Computed values

Ir [Fm-3m], Mo_Ir at the 1/2⟨110⟩ edge dislocation, b = 1/2⟨110⟩, line direction ⟨112⟩, slip plane (111), defect spacing of 9.4 Å along the line; DFT (PBEsol); distance from Mo to its nearest atom (in the bulk) 2.69 Å; Löwdin charge of Mo (in the bulk) 0.14 e